Calculated properties

LDA predicts that In₂GaTe₃ (P-3m1, #164) has an electronic density of states near the Fermi level (within about 0.2 eV) of 0.398 states/eV per atom.
vdW-DF3-opt2 predicts that BaInAl (I4/mmm) has an electronic density of states near the Fermi level (within about 0.2 eV) of 0.596 states/eV per atom, a polycrystalline shear modulus in the Voigt-Reuss-Hill approximation of 18.41 GPa, a modulus of elasticity (Hill average) of 45.43 GPa, an elastic stiffness coefficient c11 of 48.75 GPa, an elastic stiffness coefficient c12 of 24.13 GPa and an elastic stiffness coefficient c13 of 13.86 GPa.
PBEsol gives TiMoCo₆ (P4/mmm, #123) an electronic density of states near the Fermi level (within about 0.2 eV) of 0.933 states/eV per atom, a polycrystalline shear modulus in the Voigt-Reuss-Hill approximation of 154.3 GPa, a modulus of elasticity (Hill average) of 387.7 GPa, an elastic stiffness coefficient c11 of 410.3 GPa, an elastic stiffness coefficient c12 of 194.4 GPa and an elastic stiffness coefficient c13 of 193.8 GPa.
PBEsol gives Y₂AgCu (P4/mmm, #123) an electronic density of states near the Fermi level (within about 0.2 eV) of 0.615 states/eV per atom, a Fermi-surface average of vF of 5.406 10⁵ m/s, a polycrystalline shear modulus in the Voigt-Reuss-Hill approximation of 31.23 GPa, a modulus of elasticity (Hill average) of 82.55 GPa, an elastic stiffness coefficient c11 of 122.7 GPa and an elastic stiffness coefficient c12 of 46.61 GPa.
HISS gives LaAl₂Si₂ (P-3m1, #164) an electronic density of states near the Fermi level (within about 0.2 eV) of 0.319 states/eV per atom.
PBEsol+D3(BJ) gives BaGa₂ (Fd-3m, #227) an electronic density of states near the Fermi level (within about 0.2 eV) of 0.550 states/eV per atom.
PBEsol predicts that HfCu₄Zn (F-43m, #216) has an electronic density of states near the Fermi level (within about 0.2 eV) of 0.196 states/eV per atom, a polycrystalline shear modulus in the Voigt-Reuss-Hill approximation of 71.46 GPa, a modulus of elasticity (Hill average) of 186.1 GPa, an elastic stiffness coefficient c11 of 228.1 GPa, an elastic stiffness coefficient c12 of 121.0 GPa and an elastic stiffness coefficient c44 of 86.68 GPa.
PBEsol gives LaIrAl₅ (P4/mmm, #123) an electronic density of states near the Fermi level (within about 0.2 eV) of 0.265 states/eV per atom, a polycrystalline shear modulus in the Voigt-Reuss-Hill approximation of 67.92 GPa, a modulus of elasticity (Hill average) of 165.5 GPa, an elastic stiffness coefficient c11 of 201.8 GPa, an elastic stiffness coefficient c12 of 40.96 GPa and an elastic stiffness coefficient c13 of 49.37 GPa.
HISS predicts that Nb₄InSiC₂ (P-6m2, #187) (at the lattice parameters of Nb₄InGaC₂) has an electronic density of states near the Fermi level (within about 0.2 eV) of 0.349 states/eV per atom.
PBEsol predicts that HfPtPdZn (I-4m2, #119) has an electronic density of states near the Fermi level (within about 0.2 eV) of 0.331 states/eV per atom, a Fermi-surface average of vF of 2.511 10⁵ m/s, a polycrystalline shear modulus in the Voigt-Reuss-Hill approximation of 54.43 GPa, a modulus of elasticity (Hill average) of 149.0 GPa, an elastic stiffness coefficient c11 of 210.7 GPa and an elastic stiffness coefficient c12 of 172.0 GPa.
SG4 gives Mg₅PdSn (P4/mmm, #123) an electronic density of states near the Fermi level (within about 0.2 eV) of 0.278 states/eV per atom, a polycrystalline shear modulus in the Voigt-Reuss-Hill approximation of 32.87 GPa, a modulus of elasticity (Hill average) of 82.15 GPa, an elastic stiffness coefficient c11 of 105.4 GPa, an elastic stiffness coefficient c12 of 17.41 GPa and an elastic stiffness coefficient c13 of 41.22 GPa.
optB86b-vdW predicts that Zr₅Zn (P-62m, #189) has an electronic density of states near the Fermi level (within about 0.2 eV) of 0.987 states/eV per atom.
r²SCAN gives Sr₂ZrNbO₆ (Pm, #6) (at the lattice parameters of Sr₂ZrTiO₆) an electronic density of states near the Fermi level (within about 0.2 eV) of 0.251 states/eV per atom.
HSE06 predicts that CaRhSn (P4/nmm) has an electronic density of states near the Fermi level (within about 0.2 eV) of 0.427 states/eV per atom.
HSE06 gives Ta₂InAl (I-4m2, #119) an electronic density of states near the Fermi level (within about 0.2 eV) of 0.457 states/eV per atom and a Fermi-surface average of vF of 5.284 10⁵ m/s.
r²SCAN predicts that BaAu2Ga (R-3m) has an electronic density of states near the Fermi level (within about 0.2 eV) of 0.434 states/eV per atom, a Fermi-surface average of vF of 7.459 10⁵ m/s, an unscreened plasma energy averaged over polarisation directions of 5.607 eV, an ωp (basal plane) of 6.701 eV, a product of resistivity and electron mean free path, averaged over directions of 14.62 10⁻¹⁶ Ω m² and a basal-plane ρλ of 10.49 10⁻¹⁶ Ω m².
vdW-DF3-opt2 gives TiMoSi₃C₅ (P3m1, #156) an electronic density of states near the Fermi level (within about 0.2 eV) of 0.330 states/eV per atom.
HISS gives Y₂BiO₂ (I4/mmm, #139) (ε = +4.5% along [100], all other strain components zero) an electronic density of states near the Fermi level (within about 0.2 eV) of 0.108 states/eV per atom and a stress along the uniaxial loading direction (positive for tension) of 6.016 GPa.
SCAN gives MgPt₂In (Pmm2, #25) an electronic density of states near the Fermi level (within about 0.2 eV) of 0.250 states/eV per atom and a Fermi-surface average of vF of 11.09 10⁵ m/s.
HISS gives BaAu₄ZnIn (I-4m2, #119) an electronic density of states near the Fermi level (within about 0.2 eV) of 0.314 states/eV per atom.
r2SCAN-L gives YCuP₂ (I-4m2, #119) an electronic density of states near the Fermi level (within about 0.2 eV) of 0.230 states/eV per atom and a Fermi-surface average of vF of 4.513 10⁵ m/s.
PBEsol+U gives SrCa₃Zn₂ (P4mm, #99) an electronic density of states near the Fermi level (within about 0.2 eV) of 0.778 states/eV per atom.
HSE06 predicts that Pd₂Au₂Zn (I4/mmm, #139) has an electronic density of states near the Fermi level (within about 0.2 eV) of 0.203 states/eV per atom.
LDA (VWN) predicts that MnFe₂Pd₃ (P4/mmm, #123) (remark: not the ground state) has an electronic density of states near the Fermi level (within about 0.2 eV) of 0.748 states/eV per atom, a spin polarization near EF of -57.71 % and a maximum local spin moment of 3.516 μB.